HSE06+D3 run on C18H15NO2 in P21 finished: shortest center-to-vertex distance in the O coordination polyhedron = 1.225 Å, longest O–X distance (X = first-shell neighbor) = 1.484 Å